DFT results

HSE06-D3(BJ)//r2SCAN+rVV10 gives ZrCl4 adsorbed on a full inhibitor layer of aniline (bound by aniline + OH* → C6H6N* + H2O; 4.2 per nm²), less one molecule per cell, on amorphous HfO2 film surface with an areal OH density of 6.7/nm² (1.19 nm² supercell) (remark: not checked against measurements; includes a rearrangement of the surface; one patch of a glass that a learned potential made) an energy of molecular adsorption, with negative values meaning bound of -1.95 eV.
rev-vdW-DF2//r2SCAN+rVV10 predicts that bis(acetylacetonato)dicarbonylruthenium adsorbed on clean (100)-oriented TiN surface (1.78 nm² supercell) (remark: not checked against measurements; the adsorbed molecule has a nearly broken bond) has an energy of molecular adsorption, with negative values meaning bound of -2.96 eV.
ωB97M-V//r2SCAN+rVV10 gives tricarbonyl(trimethylenemethane)ruthenium adsorbed on a full inhibitor layer of (dimethylamino)trimethylsilane (bound by SiMe3(NMe2) + H* → SiC3H9* + C2H7N; 2.5 per nm²), less one molecule per cell, on OH-terminated α-cristobalite SiO2(101) (single silanols, 4.9 OH/nm²) (1.63 nm² supercell) (remark: not checked against measurements) an energy of molecular adsorption, with negative values meaning bound of -0.80 eV.
rev-vdW-DF2//r2SCAN+rVV10 predicts that tetrakis(dimethylamido)hafnium adsorbed on a full inhibitor layer of butyltrihydroxysilane (bound by Si(nBu)(OH)3 → SiC4H11O3* + ½ H2; 5.4 per nm²) on clean Cu(111) (1.48 nm² supercell) (remark: not checked against measurements; the reference layer relaxed to a lower form) has an energy of molecular adsorption, with negative values meaning bound of -0.46 eV.
r2SCAN+rVV10 predicts that MoO2Cl2 adsorbed on a full inhibitor layer of aniline (bound by aniline → C6H6N* + ½ H2; 3.5 per nm²) on W(110) with a (2×1) overlayer of 0.5 ML O in threefold hollow sites (1.70 nm² supercell) (remark: not checked against measurements) has an energy of molecular adsorption, with negative values meaning bound of -0.42 eV.
r2SCAN+rVV10 predicts that bis(cyclopentadienyl)cobalt adsorbed on a full inhibitor layer of (dimethylamino)trimethylsilane (bound by SiMe3(NMe2) → SiC5H14N* + ½ H2; 1.9 per nm²), less one molecule per cell, on bare Ru(0001) (1.57 nm² cell) (remark: not checked against measurements) has an energy of molecular adsorption, with negative values meaning bound of -1.65 eV.
optB88-vdW//r2SCAN+rVV10 gives MoO2Cl2 adsorbed on a full inhibitor layer of (dimethylamino)dimethyl(3,3,3-trifluoropropyl)silane (bound by SiMe2(C2H4CF3)(NMe2) → SiC7H15NF3* + ½ H2; 2.0 per nm²), less one molecule per cell, on clean Mo(110) (1.54 nm² supercell) (remark: not checked against measurements) an energy of molecular adsorption, with negative values meaning bound of -5.06 eV.